Computed values

With PBEsol, we obtain for a (0001) film of MoPt3Pd3 (thickness ≈ 9 Å, indices referred to the ordered cell, Cu substituted for the outermost Pd) a density of states within about 0.2 eV of the Fermi level of 0.837 states/eV per atom.